Within r2SCAN meta-GGA, an O atom (bonded to 3 In and 1 Ga at 1.94 to 2.31 Å) in amorphous phase of In-Ga-Zn-O with 3:2:1 cation stoichiometry (defect-free, melt-quenched sample 4) (remark: such values missed their lab check; a learned potential made the glass; the sign means little, as η is near 1) is found to have an oxygen-17 quadrupolar coupling C_Q of 1.51 MHz and a quadrupole asymmetry parameter η of 0.95. Within LAK on r2SCAN geometries, an O atom (bonded to 4 Zn; 2.89 Å from the defect) at an O vacancy holding two H (charge +2; as one H on metal and a hydroxyl; the missing O was bonded to 1 Ga and 3 Zn; nearest metals Zn at 1.7 Å, Zn at 2.0 Å, Zn at 2.9 Å, Ga at 3.0 Å and Zn at 3.1 Å) in a-Ga-Zn-O (cation ratio Ga:Zn = 1:2) (remark: such values missed their lab check; a learned potential made the glass; includes a lasting rearrangement of the glass) is found to have an oxygen-17 quadrupolar coupling C_Q of 2.03 MHz. Within r2SCAN meta-GGA, an O atom (bonded to 3 Ga at 1.87 to 1.94 Å) in a-Ga-Zn-O (cation ratio Ga:Zn = 5:1) (defect-free, melt-quenched sample 6) (remark: such values missed their lab check; a learned potential made the glass) is found to have an oxygen-17 quadrupolar coupling C_Q of 6.01 MHz and a quadrupole asymmetry parameter η of 0.37. An O atom (bonded to 4 In; 2.99 Å from the defect) at an O vacancy (charge +2; the missing O was bonded to 2 In and 2 Zn; nearest metals Zn at 2.1 Å, In at 2.2 Å, In at 2.6 Å, Zn at 2.8 Å and Zn at 3.1 Å) in amorphous phase of In-Ga-Zn-O with 5:1:6 cation stoichiometry was studied in LAK on r2SCAN geometries (remark: such values missed their lab check; a learned potential made the glass), where its oxygen-17 quadrupolar coupling C_Q equals -3.07 MHz. An O atom (bonded to 3 In and 1 Zn; 2.90 Å from the defect) at an O vacancy holding one H (charge -1; as H on metal; the missing O was bonded to 3 In and 1 Zn; nearest metals In at 1.8 Å, In at 2.3 Å, Zn at 2.7 Å, In at 3.7 Å and In at 3.8 Å) in a-In-Zn-O (cation ratio In:Zn = 2:1) was studied in HSE06 on r2SCAN geometries (remark: such values missed their lab check; a learned potential made the glass; it may ionize in a larger cell; metals trap two of the electrons, and in HSE06 such forms are almost never as stable as charge +1; the sign means little, as η is near 1), where its oxygen-17 quadrupolar coupling C_Q equals 1.42 MHz. An O atom (bonded to 2 In, 1 Ga and 1 Zn; 2.68 Å from the defect) at an O vacancy holding two H (charge 0; as one H on metal and a hydroxyl; the missing O was bonded to 3 In; nearest metals In at 2.0 Å, In at 2.2 Å, In at 2.3 Å, Zn at 3.0 Å and In at 3.2 Å) in amorphous-phase InGaZnO₄ was studied in r2SCAN meta-GGA (remark: such values missed their lab check; a learned potential made the glass; includes a lasting rearrangement of the glass), where its oxygen-17 quadrupolar coupling C_Q equals 1.74 MHz and its quadrupole asymmetry parameter η equals 0.50. An O atom (bonded to 4 In at 2.10 to 2.26 Å) in amorphous In-Ga-Zn oxide (In:Ga:Zn = 3:1:1) (defect-free, quenched sample 6) was studied in r2SCAN meta-GGA (remark: such values missed their lab check; a learned potential made the glass), where its oxygen-17 quadrupolar coupling C_Q equals 1.97 MHz and its quadrupole asymmetry parameter η equals 0.30. Within r2SCAN meta-GGA, an O atom (bonded to 2 In, 1 Ga and 1 Zn; 2.95 Å from the defect) at interstitial H (charge +1; as a hydroxyl; nearest metals Zn at 2.3 Å, Ga at 2.5 Å, Ga at 2.6 Å, In at 2.6 Å and In at 2.9 Å) in amorphous phase of In-Ga-Zn-O with 2:1:3 cation stoichiometry (remark: such values missed their lab check; a learned potential made the glass) is found to have an oxygen-17 quadrupolar coupling C_Q of 0.96 MHz and a quadrupole asymmetry parameter η of 0.31.